{"formula": "clean TiN(100)", "case": "reaction MoO2Cl2 → MoO2Cl* + Cl* at a full inhibitor layer of 1,2-ethanedithiol (bound by ethanedithiol → C2H5S2* + ½ H2; 3.4 per nm²), 1.78 nm² cell", "xc": "optB88-vdW//r2SCAN+rVV10", "remark": "not checked against measurements; the inhibitors move aside, over an unknown barrier; the reference layer relaxed to a lower form", "energy change of reaction from isolated reactants to adsorbed products [eV]": -1.14}
{"formula": "a-HfO2 slab with 6.7 surface OH per nm²", "case": "tetrakis(dimethylamido)hafnium adsorbed on a full inhibitor layer of octylphosphonic acid (bound by OctPO3H2 + OH* → PC8H17O3* + H* + H2O; 5.0 per nm²), less one molecule per cell,, 1.19 nm² cell, gas at 10 Pa", "xc": "transition-state theory on ωB97M-V//r2SCAN+rVV10", "remark": "not checked against measurements; one patch of a glass that a learned potential made; the reference layer relaxed to a lower form; with estimated vibrations", "base-10 logarithm of the equilibrium fractional coverage of the intact adsorbate at 250 °C, without reactions": -8.1}